Calculated properties

| Crystal | Space group | System | Theory | Remark | Result | experiment |
|---|---|---|---|---|---|---|
| CoAg$_{4}$ | Ibam, orthorhombic | under uniaxial strain of +1.5% in the [100] direction | r2SCAN+SOC | - | density of states within about 0.2 eV of the Fermi level 0.433 states/eV per atom; largest spin moment on one atom 1.938 μB; largest orbital moment on one atom, in size 0.078 μB | - |
| PdMn | P4/mmm, tetragonal | +3% biaxial strain parallel to (001) | HSE | not the ground state | density of states within about 0.2 eV of the Fermi level 0.337 states/eV per atom; spin polarisation near the Fermi level -20.82 %; largest spin moment on one atom 4.376 μB | unstrained PdMn (CuAuI type, P4/mmm): ordered moment = 4.4 μB (for Mn, 298 K, neutron diffraction) |